With PBEsol, we obtain for Sc4TiVNi6 in C2/m (under an applied pressure of 5 GPa) a frequency of the lowest Γ-point optical mode (negative values denote imaginary frequencies) of 34.71 1/cm.